Simulation summary

HP1-silicon disulfide, [010]–[100] shear strain: +2.4%
functional: HSE06+D3
average nearest-neighbor distance: 2.123 Å
d_min(Si–first shell): 2.120 Å
maximum distance from Si to its first-shell neighbors: 2.132 Å